First-principles data

Within r2SCAN, DyCr6Ge6 (space group Amm2, #38) (remark: 4f moments left out) is found to have a net spin moment of 0.0 μB per atom.
NaRhBi (space group P4/nmm, #129) was studied in r2SCAN, where its ρ equals 8.04 g/cc, its energy above the lowest-energy combination of other phases equals 22 meV atom⁻¹, its cohesive energy equals 3.21 eV atom⁻¹ and its N(EF) equals 0.73 per eV per atom.